Computed values

According to r²SCAN+rVV10, P63/mmc Zr(0001) on Pnma LaYO3(100) (remark: this method failed a lab check: work of separation) has a work of separation of 2.00 J/m2. According to r²SCAN+rVV10, Pb(111) in contact with TiN(001) has a work of separation of 0.94 J/m2, a work of adhesion Wad (at most 2γ_metal) of 0.93 J/m2 and a Young contact angle θY of 0 deg. At the r²SCAN+rVV10 level, a film of LiBr(100) on GeS(001) shows a work of separation of 0.15 J/m2, a minimum distance across the interface d_min of 2.98 Å and an interface dipole of 0.03 eV. At the r²SCAN+rVV10 level, F-43m ZnS(110) on F-43m CdSe(110) shows a work of separation of 0.25 J/m2, a minimum distance across the interface d_min of 2.52 Å and an interface dipole of 0.06 eV. According to r²SCAN+rVV10, a film of RuAl(110) on CuAl2(211) has a work of separation of 4.03 J/m2, a minimum distance across the interface d_min of 2.41 Å and a work function of RuAl minus that of CuAl2 of 0.61 eV. At the r²SCAN+rVV10 level, Al3Sc(111) in contact with VSi-terminated V3Si(001) shows a work of separation of 3.34 J/m2, a work of adhesion Wad (at most 2γ_metal) of 3.00 J/m2, a Young contact angle θY of 0 deg and an interfacial distance of 2.14 Å. At the r²SCAN+rVV10 level, Fm-3m MgO(100) on Pbam PbZrO3(001) shows a work of separation of 1.97 J/m2, a minimum distance across the interface d_min of 2.09 Å and an interface dipole of 0.00 eV. According to r²SCAN+rVV10, a film of HoAs(100) on Mn3Ga(001) has a work of separation of 1.84 J/m2, a minimum distance across the interface d_min of 2.45 Å and a work function of HoAs minus that of Mn3Ga of -0.23 eV. At the r²SCAN+rVV10 level, a film of CoPt(101) on Mo(110) shows a work of separation of 4.82 J/m2, a minimum distance across the interface d_min of 2.42 Å and a work function of CoPt minus that of Mo of 0.55 eV. According to r²SCAN+rVV10, a film of Ni(100) on Ta2Se(001) has a work of separation of 1.62 J/m2, a minimum distance across the interface d_min of 2.38 Å and a work function of Ni minus that of Ta2Se of 1.42 eV. At the r²SCAN+rVV10 level, a film of Ba3Nb2O8(0001) on 6H SiC(0001)B shows a work of separation of 1.89 J/m2 and a minimum distance across the interface d_min of 1.66 Å. According to r²SCAN+rVV10, P63/mmc PtSb(10-10) on R-3m LiCoO2(10-14) (remark: this method failed a lab check: work of separation) has a work of separation of 0.72 J/m2. According to r²SCAN+rVV10, a film of HfSiO4(110) on monoclinic Ga2O3(100) has a work of separation of 0.67 J/m2, a minimum distance across the interface d_min of 2.01 Å and an interface dipole of -0.14 eV. At the r²SCAN+rVV10 level, a film of Ti(10-11) on VFeSb(110) (remark: this method failed a lab check: work of separation) shows a work of separation of 3.98 J/m2. At the r²SCAN+rVV10 level, Ga(010) in contact with polar orthorhombic hafnia-structured HfO2(110) (remark: this method failed a lab check: a work of adhesion's change between two substrates) shows a work of separation of 1.09 J/m2 and a work of adhesion Wad (at most 2γ_metal) of 1.09 J/m2. At the r²SCAN+rVV10 level, a film of AuBr(001) on SrZn2As2(10-11) shows a work of separation of 0.30 J/m2, a minimum distance across the interface d_min of 3.14 Å and an interface dipole of 0.00 eV. According to r²SCAN+rVV10, a film of hexagonal La(0001) on PbO(100) (remark: this method failed a lab check: work of separation) has a work of separation of 0.77 J/m2. At the r²SCAN+rVV10 level, a film of Pm(0001) on Nb(110) shows a work of separation of 2.83 J/m2, a minimum distance across the interface d_min of 2.92 Å and a work function of Pm minus that of Nb of -1.36 eV. At the r²SCAN+rVV10 level, a film of AlO2H(100) on GeSe(100) shows a work of separation of 0.31 J/m2, a minimum distance across the interface d_min of 2.81 Å and an interface dipole of -0.12 eV. According to r²SCAN+rVV10, a film of Xe(110) on BeO(11-20) has a work of separation of 0.13 J/m2, a minimum distance across the interface d_min of 3.46 Å and an interface dipole of -0.06 eV. According to r²SCAN+rVV10, a film of Hf(10-11) on MgAl2O4(110) (remark: this method failed a lab check: work of separation) has a work of separation of 2.10 J/m2. At the r²SCAN+rVV10 level, a film of Ba2PbO4(001) on NdSe2(100) shows a work of separation of 0.82 J/m2, a minimum distance across the interface d_min of 2.20 Å and an interface dipole of -3.64 eV. At the r²SCAN+rVV10 level, a film of LaOF(100) on ZnTe(100) shows a work of separation of 0.81 J/m2, a minimum distance across the interface d_min of 1.92 Å and an interface dipole of -2.11 eV. At the r²SCAN+rVV10 level, a film of AlSb(100) on NaLuS2(10-14) shows a work of separation of 0.50 J/m2, a minimum distance across the interface d_min of 2.32 Å and an interface dipole of 1.70 eV.